Computed values

1. K12Ti13Te26 in R-3: DFT (PBEsol) formation energy -0.83 eV/atom
2. MoO₅Si in No. 128: r²SCAN+rVV10 calculated band-gap energy 2.57 eV
3. Nd₂O₆VZr (001) surface in No. 14: DFT (r2SCAN) (remark: may be polar) E_surf 1.55 J/m^2
4. NiSe₅Y₂Zn in No. 1: r²SCAN+rVV10 E_compound − E_competing phases 55 meV per atom, energy of cohesion 4.63 eV/atom, density of states at the Fermi level 0.05 per eV per atom
5. Mn₂O₅Y₂ in No. 164: r²SCAN+U average volume per atom 13.2 Å^3/atom
6. Be₃CO in No. 148: hybrid DFT (HSE06) calculated minimum direct energy gap 3.63 eV
7. Al₃O₆Rh (201̄) surface in No. 14: r²SCAN+rVV10 E_surf 1.40 J/m^2
8. AlGaPd in No. 166: DFT (r2SCAN) magnetic moment per atom 0.00 Bohr magnetons per atom
9. C₂TaW in No. 166: DFT (r2SCAN) formation energy -0.20 eV/atom
10. Cu₅O₄Y in No. 13: r²SCAN+rVV10 magnetic moment per atom 0.00 Bohr magnetons per atom
11. LaSbTe₃ in No. 63: r²SCAN+rVV10 formation energy -0.96 eV/atom
12. MnAl3N4 in Pm, (001) surface: DFT (r2SCAN) E_surf 1.91 J/m^2
13. Al₄Fe₂Te₁₂Zn₃ in No. 121: DFT (r2SCAN) shear modulus of elasticity 19 GPa, Young modulus 48 GPa
14. CuFeIr₂ in No. 166: DFT (r2SCAN) formation energy -0.03 eV/atom
15. LiNaNbO₆Ru in No. 7: DFT (r2SCAN) largest local moment 1.31 Bohr magnetons, saturation magnetization 0.00 T, ferromagnetic stabilization energy relative to the lowest competing magnetic order -119 meV per magnetic atom
16. SnTaO4 in C2/c: r²SCAN+rVV10 formation energy -2.51 eV/atom